Computed values

- ZnSiPSb (space group I212121): SevenNet-l3i5 (machine-learned potential) incompressibility 63 GPa
- ordered CaZr0.5Hf0.5O3 (space group P4/mmm): DFT (PBE) incompressibility 162 GPa
- Te-I: PBE+D3(BJ) incompressibility 36 GPa [experiment: bulk modulus = 23 GPa (measurement temperature between 1 and 300 K)]
- ordered Sc0.5Al0.5N (space group P4/mmm): PW91 incompressibility 216 GPa
- PdNiSi4 (space group R-3m): MACE-MPA-0 (machine-learned potential) (remark: doubtful: it relaxed to a cell whose proportions differ from the given one's by over 8%) incompressibility 147 GPa
- Bi3Sb5 (space group R3m): DFT (PBEsol) incompressibility 44 GPa
- CuFe2O4 (space group Fd-3m): PET-OMat-S (machine-learned potential) incompressibility 160 GPa
- wurtzite Si0.5Ge0.5: DFT (r2SCAN) incompressibility 84 GPa
- MnFeCo2Ni4 (space group Pmm2): MACE-MPA-0 (machine-learned potential) incompressibility 180 GPa
- ReSTe (space group F-43m): PET-OMat-S (machine-learned potential) incompressibility 72 GPa
- Ag3NbS2Te2 (space group Cmm2): PET-OMat-S (machine-learned potential) incompressibility 43 GPa
- PbGe11 (space group P3m1): PET-OMAD-S (machine-learned potential) incompressibility 57 GPa
- ordered Ga0.8Al0.2P (space group I-4): GFN1-xTB (tight binding) incompressibility 69 GPa
- Cu3Au-type ScPt3: DFT (r2SCAN) incompressibility 220 GPa
- AlN (space group F-43m): r2SCAN+D4 incompressibility 216 GPa [experiment: AlN (hexagonal, P63mc): bulk modulus = 207.9 GPa]
- anti-Ruddlesden-Popper Ba4Sb2O (space group I4/mmm): DFT (LDA) incompressibility 45 GPa